formula  space group  case  measured  method  formation energy [eV/atom]
orthorhombic Li₂Si₂O₅  Ccc2, orthorhombic  treated as non-magnetic  Li2Si2O5 (Ccc2): formation enthalpy = -602.5 kcal/mol (298 K, crystalline, from the elements)  r²SCAN  -2.8